DFT results

With PBEsol, we obtain for AlB2-type YB2 [P6/mmm] (-1% uniaxial strain along [11-20]) a mean transverse strain of 0.150 %. Calculations on niccolite (NiAs) (-0.75% uniaxial strain along [0001]) with PBEsol yield a mean transverse strain of 0.248 %. Calculations on stishovite (SiO2) [No. 136] (+1% uniaxial strain along [110]) with PBEsol yield a mean transverse strain of -0.091 %. With PBEsol, we obtain for BeZnSeTe [R3m] (+3% uniaxial strain along [0001]) a mean transverse strain of -0.621 %. Calculations on D022 Al3Nb [No. 139] (-1% uniaxial strain along [110]) with PBEsol yield a mean transverse strain of 0.123 %. Calculations on ordered In0.5Ga0.5N [No. 160] (+3.6% uniaxial strain along [0001]) with PBEsol yield a mean transverse strain of -0.778 %. Calculations on AlBNAs [R3m] (-2% uniaxial strain along [0001]) with PBEsol yield a mean transverse strain of 0.267 %. With PBEsol, we obtain for GaBP2 [No. 160] (+3% uniaxial strain along [11-20]) a mean transverse strain of -0.548 %. With r2SCAN, we obtain for B2NP [No. 115] (+0.5% uniaxial strain along [001]) a mean transverse strain of -0.098 %. Calculations on ordered Ga0.25Al0.75N [No. 115] (+2% uniaxial strain along [001]) with PBEsol yield a mean transverse strain of -0.686 %. With PBEsol, we obtain for rutile RuO2 (+2.25% uniaxial strain along [110]) a mean transverse strain of -0.371 %. Calculations on MgGeN2 [No. 166] (+1.6% uniaxial strain along [0001]) with PBEsol yield a mean transverse strain of -0.135 %. Calculations on ZnKAs [No. 194] (+1% uniaxial strain along [0001]) with PBEsol yield a mean transverse strain of -0.063 %. With PBEsol, we obtain for AlB2-type VB2 [No. 191] (+1.5% uniaxial strain along [11-20]) a mean transverse strain of -0.267 %. Calculations on hexagonal close-packed Lu (+2% uniaxial strain along [0001]) with PBEsol yield a mean transverse strain of -0.334 %. With PBEsol, we obtain for GeC [R-3m] (+1.2% uniaxial strain along [0001]) a mean transverse strain of -0.088 %. With PBEsol, we obtain for alpha-MgH2 [No. 136] (-1% uniaxial strain along [110]) (remark: doubtful) a mean transverse strain of 0.140 %. With PBEsol, we obtain for wurtzite ZnS [P63mc] (-1% uniaxial strain along [0001]) a mean transverse strain of 0.251 %. Calculations on Al2GaScN4 [No. 99] (-1% uniaxial strain along [001]) with PBEsol yield a mean transverse strain of 0.301 %. Calculations on Co2LaB2 [No. 139] (+1% uniaxial strain along [001]) with PBEsol yield a mean transverse strain of -0.206 %. With PBEsol, we obtain for hexagonal La2O3 [P-3m1] (-1% uniaxial strain along [11-20]) a mean transverse strain of 0.444 %. With PBEsol, we obtain for wurtzite GaN (-3% uniaxial strain along [0001]) (remark: doubtful) a mean transverse strain of 0.666 %. With r2SCAN, we obtain for PdK2Br4 [No. 123] (+2% uniaxial strain along [001]) a mean transverse strain of -0.369 %. With PBEsol, we obtain for Al2InBN4 [No. 111] (-2% uniaxial strain along [001]) a mean transverse strain of 0.670 %.